Computed values

| Crystal | Symmetry | Case | Theory | Static relative permittivity | observed |
|---|---|---|---|---|---|
| GaN | R3m | at 2.5 GPa | DFT-PBEsol | 10 | GaN (P63mc) at ambient pressure: static permittivity = 9 (300 K) |